{"compound": "NbCrGaC", "space_group": "P-6m2", "method": "r2SCAN", "4p orbital population per Ga atom (occupied states)": 2.1, "band center ε_4p − EF of occupied Ga states [eV]": -3.20, "2p orbital population per C atom (occupied states)": 3.2, "band center ε_2p − EF of occupied C states [eV]": -4.61}